Calculated properties

When outward O migration at the mixed Si/Ti termination of C54-TiSi2(131) (axes a < b < c, the most weakly bound atom of an adsorbed layer of 9.5 O atoms/nm² (7 per cell), with the others left on the surface, from its most stable site up to 2.15 Å deep to that on the surface) is calculated with RPBE + harmonic transition-state theory on rescaled rev-vdW-DF2 geometries and vibrations (remark: not checked against measurements), the log₁₀[k(200 °C)/s⁻¹] is 6.0, the log₁₀[k(300 °C)/s⁻¹] is 7.2 and the log₁₀[k(400 °C)/s⁻¹] is 8.1.

We ran transition-state theory on r2SCAN+rVV10 on the reaction W-O + H2O → W-OH + H-O of one molecule with one W-O bond in WO3 glass (for one 1.84 Å W–O bond selected for low product energy, attacked W coordinated by 4 O, leaving O by 2 W, W–O–W angle 122°) (remark: not checked against measurements; a learned potential made the glass; other bonds change too; its cells are open ones, with large voids; the search is unsure in glasses with a metal; no tunnelling or back reaction) and found that its log₁₀ k (k in s⁻¹, from the reactant complex, 400 °C) is 9.2, its common logarithm of the rate per bond in s⁻¹ at sorption equilibrium with 1 bar of gas at 400 °C is 5.5, its log₁₀ k (k in s⁻¹, from the reactant complex, 900 °C) is 10.6 and its common logarithm of the rate per bond in s⁻¹ at sorption equilibrium with 1 bar of gas at 900 °C is 5.5.

We ran r2SCAN+rVV10 + harmonic transition-state theory on rescaled rev-vdW-DF2 geometries and vibrations on chlorine ingress at the (100) face of copper (chlorine at 1.7 atoms/nm², surface-to-subsurface, from the lowest-energy surface site to the lowest-energy site 2.15–4.3 Å deep) (remark: not checked against measurements; a lower route may have been missed; the saddle leads to a state with a displaced host atom) and found that its log₁₀[k(200 °C)/s⁻¹] is -56.9, its log₁₀[k(300 °C)/s⁻¹] is -45.0 and its log₁₀[k(400 °C)/s⁻¹] is -36.6.

When the reaction Hf-O + CH3OH → Hf-OCH3 + H-O of one molecule with one Hf-O bond in HfSiO4 glass (for one 2.11 Å Hf–O linkage taken as typical, its attacked Hf having 6 bonds to O and its outgoing O having 1 to Si and 2 to Hf, at 92° and 135° to the linkage) is calculated with transition-state theory on r2SCAN+rVV10 (remark: not checked against measurements; a learned potential made the glass; other bonds change too; may be several orders of magnitude too high; the search is unsure in glasses with a metal; the attacked bond doesn't fully break; no tunnelling or back reaction), the log₁₀ k (k in s⁻¹, from the reactant complex, 25 °C) is -4.7 and the common logarithm of the rate per bond in s⁻¹ at sorption equilibrium with 1 bar of gas at 25 °C is -21.7.

When inward O diffusion at the tetragonal MoSi2(110) surface with Mo/Si termination (adsorbed oxygen at 5.6 atoms per nm² (3 per cell), only the most loosely bound atom below the surface, moving from its most favorable site at most 2.15 Å deep to the most favorable one between 2.15 and 4.3 Å deep) is calculated with rev-vdW-DF2 + harmonic transition-state theory (remark: not checked against measurements; metastable, as a structure with another adatom moved lies lower), the log₁₀[k(200 °C)/s⁻¹] is -16.9, the log₁₀[k(300 °C)/s⁻¹] is -11.7 and the log₁₀[k(400 °C)/s⁻¹] is -8.0.

We ran BEEF-vdW + harmonic transition-state theory on rescaled rev-vdW-DF2 geometries and vibrations on inward diffusion of F at the Ti(0001) surface (1.9 F atoms/nm², from its most stable site on the surface to that up to 2.15 Å deep) (remark: not checked against measurements; magnetic, but relaxed without spin) and found that its log₁₀[k(200 °C)/s⁻¹] is -17.2, its log₁₀[k(300 °C)/s⁻¹] is -12.0 and its log₁₀[k(400 °C)/s⁻¹] is -8.3.

We ran rev-vdW-DF2 + harmonic transition-state theory on diffusion of subsurface S toward the stepped Ir(211) surface (θ_S = 1.4 nm⁻², IS: lowest subsurface minimum at depth ≤ 2.15 Å, FS: lowest on-surface minimum) (remark: not checked against measurements; a host atom moved far off its site; the saddle leads to a state with a displaced host atom) and found that its log₁₀[k(200 °C)/s⁻¹] is 12.0, its log₁₀[k(300 °C)/s⁻¹] is 12.2 and its log₁₀[k(400 °C)/s⁻¹] is 12.4.

When the reaction Ca-O + NH3 → Ca-NH2 + H-O of one molecule with one Ca-O bond in CaMgSi2O6 glass (for cleavage of one typical Ca–O bond of length 2.41 Å, Ca center bound to 7 O, departing O bound to 1 Si and 3 Ca, angles at O of 98°, 101° and 161° to the bond) is calculated with transition-state theory on r2SCAN+rVV10 (remark: not checked against measurements; a learned potential made the glass; other bonds change too; may be several orders of magnitude too high; the search is unsure in glasses with a metal; the attacked bond doesn't fully break; no tunnelling or back reaction), the log₁₀ k (k in s⁻¹, from the reactant complex, 25 °C) is -10.0.

When the reaction Ge-Se + HCl → Ge-Cl + H-Se of one molecule with one Ge-Se bond in GeSe glass (for a representative 2.4 Å Ge–Se bond, attacked Ge coordinated by 2 Se and 2 Ge, leaving Se by 2 Ge, Ge–Se–Ge angle 96°) is calculated with transition-state theory on r2SCAN+rVV10 (remark: not checked against measurements; a learned potential made the glass; other bonds change too; may be several orders of magnitude too high; the highest of 2 saddles; rough, as the saddle's unstable mode wasn't resolved; the attacked bond doesn't fully break; no tunnelling or back reaction), the log₁₀ k (k in s⁻¹, from the reactant complex, 25 °C) is -7.1 and the common logarithm of the rate per bond in s⁻¹ at sorption equilibrium with 1 bar of gas at 25 °C is -15.5.

When the reaction La-O + NH3 → La-NH2 + H-O of one molecule with one La-O bond in La2Si2O7 glass (one scissile bond of 2.16 Å chosen for a low-energy transition state and product, 6 O around the attacked La, 3 La around the leaving O at 127° and 138° to the scissile bond) is calculated with transition-state theory on r2SCAN+rVV10 (remark: not checked against measurements; a learned potential made the glass; the search is unsure in glasses with a metal; rough, as the saddle's unstable mode wasn't resolved; the attacked bond doesn't fully break; no tunnelling or back reaction), the log₁₀ k (k in s⁻¹, from the reactant complex, 400 °C) is 5.7, the common logarithm of the rate per bond in s⁻¹ at sorption equilibrium with 1 bar of gas at 400 °C is 5.5, the log₁₀ k (k in s⁻¹, from the reactant complex, 900 °C) is 8.8 and the common logarithm of the rate per bond in s⁻¹ at sorption equilibrium with 1 bar of gas at 900 °C is 5.7.

When inward diffusion of F at the Al-terminated NiAl(100) surface (the most weakly bound atom of an adsorbed layer of 4.5 F atoms/nm² (3 per cell), with the others left on the surface, from its most stable site on the surface to that up to 2.15 Å deep) is calculated with r2SCAN+rVV10 + harmonic transition-state theory on rescaled rev-vdW-DF2 geometries and vibrations (remark: not checked against measurements; metastable, as a structure with another adatom moved lies lower; the saddle leads to a state with another adatom moved), the log₁₀[k(200 °C)/s⁻¹] is -38.0, the log₁₀[k(300 °C)/s⁻¹] is -29.1 and the log₁₀[k(400 °C)/s⁻¹] is -22.9.

We ran transition-state theory on r2SCAN+rVV10 on the reaction B-O + H2 → B-H + H-O of one molecule with one B-O bond in borosilicate glass with a 4:15 molar ratio of boron to silicon (model composition Si30B8O72) (at a single typical bond 1.36 Å long, where the attacked boron has 3 B–O bonds and the leaving oxygen has 1 O–B and 1 O–Si bonds 125° apart) (remark: not checked against measurements; the glass is a bond-switching model; may be several orders of magnitude too high; the attacked bond doesn't fully break; no tunnelling or back reaction) and found that its log₁₀ k (k in s⁻¹, from the reactant complex, 25 °C) is -28.1 and its common logarithm of the rate per bond in s⁻¹ at sorption equilibrium with 1 bar of gas at 25 °C is -29.6.

When near-surface diffusion of N deeper into Al/Ir-terminated IrAl(110) (adsorbed nitrogen at 5.9 atoms per nm² (3 per cell), only the most loosely bound atom below the surface, moving from its most favorable site at most 2.15 Å deep to the most favorable one between 2.15 and 4.3 Å deep) is calculated with rev-vdW-DF2 + harmonic transition-state theory (remark: not checked against measurements; the layer reconstructs the surface, and other reconstructions may be lower), the log₁₀[k(200 °C)/s⁻¹] is -11.5, the log₁₀[k(300 °C)/s⁻¹] is -7.2 and the log₁₀[k(400 °C)/s⁻¹] is -4.3.

When the reaction As-As + H2 → As-H + H-As of one molecule with one As-As bond in As2Se3 glass (single As–As bond (2.54 Å) chosen for a low TS energy, attacked As with 2 Se and 1 As neighbours, leaving As with 2 Se and 1 As neighbours at angles of 84° and 99° to the bond) is calculated with transition-state theory on r2SCAN+rVV10 (remark: not checked against measurements; a learned potential made the glass; other bonds change too; may be several orders of magnitude too high; rough, as the saddle's unstable mode wasn't resolved; the gap nearly closes, so one determinant may be unreliable; no tunnelling or back reaction), the log₁₀ k (k in s⁻¹, from the reactant complex, 25 °C) is -20.0 and the common logarithm of the rate per bond in s⁻¹ at sorption equilibrium with 1 bar of gas at 25 °C is -25.1.

When the reaction Si-Si + CH3OH → Si-OCH3 + H-Si of one molecule with one Si-Si bond in hydrogenated amorphous silicon carbide (a-SiC:H, 42 at.% H, Si40C44H60 cell) (one 2.39 Å Si–Si bond picked for a low transition state, attacked Si bonded to 2 C and 2 Si, leaving Si bonded to 1 H, 2 C and 1 Si at 98°, 116° and 116° to the bond) is calculated with transition-state theory on r2SCAN+rVV10 (remark: not checked against measurements; the glass is a bond-switching model; may be several orders of magnitude too high; no tunnelling or back reaction), the log₁₀ k (k in s⁻¹, from the reactant complex, 25 °C) is -11.4 and the common logarithm of the rate per bond in s⁻¹ at sorption equilibrium with 1 bar of gas at 25 °C is -24.5.

When the reaction La-O + NH3 → La-NH2 + H-O of one molecule with one La-O bond in La2O3 glass (one typical site: 2.36 Å bond, attacked La with 6 O neighbors, leaving O with 4 La neighbors, angles to the bond 100°, 120° and 133°) is calculated with transition-state theory on r2SCAN+rVV10 (remark: not checked against measurements; a learned potential made the glass; other bonds change too; the search is unsure in glasses with a metal; includes the molecule's move from another atom, where it may react more easily; the attacked bond doesn't fully break; a higher saddle may lie on the way; no tunnelling or back reaction), the log₁₀ k (k in s⁻¹, from the reactant complex, 400 °C) is 8.3 and the log₁₀ k (k in s⁻¹, from the reactant complex, 900 °C) is 10.4.